According to PBEsol, Zn substituting for Ni in hcp Ni (space group P63/mmc) (1 in 36) (remark: doubtful) has a total spin magnetic moment of the cell of 21.5 μB.
At the HSE06 level, Mg7CuPb4 (space group Fd-3m) (dopants far apart) shows a DOS within ~0.4 eV of E_F of 0.172 states/eV per atom.